Simulation summary

Compound	Space group	Functional	CBM effective mass [m₀]
monoclinic Cs₆HCl₂F₃	No. 12	r2SCAN+rVV10	0.71
rhombohedral Y₂O₃	No. 167	DFT-r2SCAN	0.57
monoclinic AcCrAsO₆	No. 5	r2SCAN+U	31.00
monoclinic RaVF₆	No. 12	r2SCAN+U	13.00
monoclinic Ga₂SbOCl₇	No. 11	r2SCAN+rVV10	4.10
monoclinic NaTl₂AgI₄	No. 10	r2SCAN+rVV10	0.40
rhombohedral KBa₃NpS₆	No. 167	r2SCAN+rVV10	4.60
monoclinic Tl₂YScS₄	No. 10	r2SCAN+rVV10	0.76
monoclinic TlSrFeCl₅	No. 15	r2SCAN+U+rVV10	30.00
monoclinic C₆H₁₆I₄N₂Pb	No. 14	r2SCAN+rVV10	0.46
tetragonal BPSe₄	No. 82	DFT-r2SCAN	1.00
triclinic C₉H₉NNaO₇PS	No. 2	r2SCAN+rVV10	4.00
CaLaH5	I41md	DFT-r2SCAN	0.87
TaSe2	C2/m	r2SCAN+rVV10	0.42
monoclinic AgSnBr₃	No. 11	r2SCAN+rVV10	0.52
orthorhombic SrAgPuS₃	No. 63	DFT-r2SCAN	11.00
triclinic C₁₉H₂₄N₄O₃	No. 1	r2SCAN+rVV10	3.00
monoclinic BaZrSiO₅	No. 15	DFT-r2SCAN	1.40
Sr3ZrTi2O9	P-3m1	DFT-r2SCAN	0.74
RhBO3	R-3c	DFT-r2SCAN	1.90
monoclinic LiV₃O₈	No. 11	DFT-r2SCAN	2.60
orthorhombic Cs₂BaPbSb₂	No. 26	r2SCAN+rVV10	0.46
hexagonal LaSeF	No. 194	DFT-r2SCAN	0.48
trigonal Li₂IrCuH₆	No. 164	DFT-r2SCAN	0.54